First-principles data

1. a-InGaZnO4, O atom (neighbours Zn at 1.88 Å (which has 4 O), Zn at 1.90 Å (4 O), In at 2.00 Å (5 O)), undefected host, quenched structure no. 7, broadening width 1 eV, energies corrected to reproduce the experimental peak in ZnO: LAK with a full core hole on r2SCAN geometries (remark: not checked against measurements; a learned potential made the glass) X-ray absorption cross-section σ at O K-edge peak 1 of 3 0.95 Mb, O K-edge absorption cross section at the 2nd of 3 peaks 0.54 Mb, O K-edge XAS peak height (absolute cross section, 3rd of 3 peaks) 0.44 Mb